DFT results

| formula | symmetry | case | functional | remark | result |
|---|---|---|---|---|---|
| monoclinic AgCaLaSe3 | P21/m, monoclinic | - | r²SCAN | - | formation energy -1.72 eV/atom |
| cubic CoGaRuV | F-43m, cubic | (110) surface, 8.2 Å thick film | r²SCAN | doubtful | work function 4.59 eV |